{"compound": "Ga6N3P2As", "space_group": "Pm, No. 6", "method": "DFT-HSE06", "remark": "doubtful: it includes the strain energy of another functional's geometry", "formation energy from the elements [eV per atom]": -0.30}
{"compound": "YMg2Ge2", "space_group": "I4/mmm, No. 139", "method": "DFT-PBEsol", "cell volume per atom [Å3/atom]": 20.6}
{"compound": "RhMn", "space_group": "Pm-3m, No. 221", "method": "DFT-r2SCAN", "formation energy from the elements [eV per atom]": -0.44}
{"compound": "GaInCd2Ag2", "space_group": "Pm, No. 6", "method": "MACE-MPA-0 (machine-learned potential)", "cell volume per atom [Å3/atom]": 20.6}
{"compound": "Co3Ni3Pt2", "space_group": "Pmmn", "system": "2 + 2 superlattice", "method": "DFT-PBEsol", "cell volume per atom [Å3/atom]": 11.7}
{"compound": "GaAlIn2Zr4", "space_group": "Cmmm, No. 65", "system": "2 + 2 superlattice", "method": "DFT-HSE06", "remark": "doubtful: it includes the strain energy of another functional's geometry", "formation energy from the elements [eV per atom]": -0.45}
{"compound": "FeB-type titanium monosilicide", "space_group": "Pnma, No. 62", "method": "DFT-PBEsol", "formation energy from the elements [eV per atom]": -0.85, "experiment": "formation enthalpy = -39.2 kcal/mol (298 K)"}
{"compound": "B2 Mo0.5W0.5", "space_group": "Pm-3m, No. 221", "system": "1 + 1 superlattice", "method": "DFT-r2SCAN", "DOS near E_F (about ±0.4 eV) [states/eV per atom]": 0.482, "G_H [GPa]": 145.4, "Young's modulus (Voigt–Reuss–Hill average) [GPa]": 375.1, "ν_H": 0.290, "longitudinal wave velocity of the polycrystalline aggregate [km s⁻¹]": 5.773, "polycrystalline shear wave velocity [km s⁻¹]": 3.141}
{"compound": "TlAgSe", "space_group": "P4/nmm", "method": "DFT-r2SCAN", "threshold energy for strong absorption (10 per micrometer) [eV]": 1.256, "589 nm reflectivity [%]": 35.66, "n at 589 nm": 3.612, "optical extinction coefficient at a wavelength of 589 nm": 1.088, "n at 193 nm": 1.486, "optical extinction coefficient at a wavelength of 193 nm": 2.120}
{"compound": "Ti2Ta2GeSi", "space_group": "P4mm", "method": "DFT-r2SCAN", "formation energy from the elements [eV per atom]": -0.53}
{"compound": "Co2Mn2TiZr", "space_group": "P-4m2, No. 115", "system": "2 + 2 superlattice", "method": "BLYP", "magnetic moment per atom [μB/atom]": 0.39}
{"compound": "CoRhWMo", "space_group": "Pmmm, No. 47", "system": "1 + 1 superlattice", "method": "DFT-r2SCAN", "cell volume per atom [Å3/atom]": 13.7}